DFT results

| Crystal | System | Theory | Remark | Result |
|---|---|---|---|---|
| the gas-phase reaction GeEt4 + NH3 → GeEt3(NH2) + C2H6 | - | PBE0-D3(BJ) | not checked against measurements | ΔH(298 K) of reaction -21.6 kJ/mol; reaction entropy at a temperature of 298 K and a pressure of 1 bar 23 J/(mol K) |
| the gas-phase reaction SiMeCl3 + H2O → SiMeCl2(OH) + HCl | - | PBE0-D3(BJ) | - | ΔH(298 K) of reaction -11.4 kJ/mol; reaction entropy at a temperature of 298 K and a pressure of 1 bar 5 J/(mol K) |
| gas-phase reaction GaCl2(NEt2) → GaHCl2 + EtN=CHMe | - | PBE0-D3(BJ) | not checked against measurements | ΔH(298 K) of reaction 116.8 kJ/mol; reaction entropy at a temperature of 298 K and a pressure of 1 bar 180 J/(mol K) |
| gas-phase reaction MoO2Br2 + Si(OOH)(OSiH3)3 → MoO(OOSi(OSiH3)3)(OH)Br2 | second reactant: a molecular model of a hydroperoxide; surface modeled: silica | ωB97M-V//ωB97X-D3(BJ) | not checked against measurements; the new group bends back onto the metal, which a surface may not allow | molar reaction enthalpy Δ<sub>r</sub>H at T = 298 K -18.2 kJ/mol; reaction Gibbs energy Δ<sub>r</sub>G at 100 °C and 1 bar 66.2 kJ/mol; reaction Gibbs energy Δ<sub>r</sub>G at 200 °C and 1 bar 88.7 kJ/mol; reaction Gibbs energy Δ<sub>r</sub>G at 300 °C and 1 bar 110.7 kJ/mol; reaction Gibbs energy Δ<sub>r</sub>G at 400 °C and 1 bar 132.5 kJ/mol |
| gas-phase reaction YI3 + H2O → YI2(OH) + HI | - | PBE0-D3(BJ) | not checked against measurements | ΔH(298 K) of reaction 30.4 kJ/mol; reaction entropy at a temperature of 298 K and a pressure of 1 bar 13 J/(mol K) |
| gas-phase reaction Al(NHMe)3 → AlH(NHMe)2 + HN=CH2 | - | CCSD(T)//PBE0-D3(BJ) | not checked against measurements | ΔH(298 K) of reaction 174.3 kJ/mol |
| gas-phase formation of Nb(NH<sub>2</sub>NH)F<sub>4</sub> and HF from NbF<sub>5</sub> and N<sub>2</sub>H<sub>4</sub> by protonolysis | - | CCSD(T)//ωB97X-D3(BJ) | the same calculation in ωB97M-V missed its lab check on transition metals' reaction enthalpies | molar reaction enthalpy Δ<sub>r</sub>H at T = 298 K 9.0 kJ/mol |
| gas-phase reaction HfI4 + SiH(NH2)3 → HfHI3 + SiI(NH2)3 | second reactant: a molecular model of a hydride on nitride; surface modeled: silicon nitride | r2SCAN-D4//ωB97X-D3(BJ) | not checked against measurements | molar reaction enthalpy Δ<sub>r</sub>H at T = 298 K 95.4 kJ/mol |
| gas-phase reaction SiBr2(CH3)2 → C2H6 + SiBr2 | - | RPBE//PBE0-D3(BJ) | not checked against measurements | enthalpy change for the reaction at 298 K 159.4 kJ/mol |
| the gas-phase oxidative addition Co(CO)2(NO) + SiH2Cl2 → CoH(SiHCl2)(CO)2(NO) | - | ωB97M-V//ωB97X-D3(BJ) | this method missed its lab check on transition metals' reaction enthalpies; spin-contaminated; the bond is only partly broken in the product | molar reaction enthalpy Δ<sub>r</sub>H at T = 298 K -45.8 kJ/mol; reaction Gibbs energy Δ<sub>r</sub>G at 100 °C and 1 bar 21.4 kJ/mol; reaction Gibbs energy Δ<sub>r</sub>G at 200 °C and 1 bar 40.3 kJ/mol; reaction Gibbs energy Δ<sub>r</sub>G at 300 °C and 1 bar 59.2 kJ/mol; reaction Gibbs energy Δ<sub>r</sub>G at 400 °C and 1 bar 78.1 kJ/mol |
| gas-phase reaction cyclo[CH2CH2CH2CH2CH2CH2CH2CH2] → cyclo[CH2CH2CH2CH2CH2CH2CHCH] + H2 | - | r2SCAN+rVV10//PBE0-D3(BJ) | not checked against measurements | enthalpy change for the reaction at 298 K 120.6 kJ/mol |
| gas-phase reaction SiBr2(CH3)2 → SiBr(CH3)2 + Br | - | CCSD(T)//PBE0-D3(BJ) | not checked against measurements | enthalpy change for the reaction at 298 K 403.2 kJ/mol |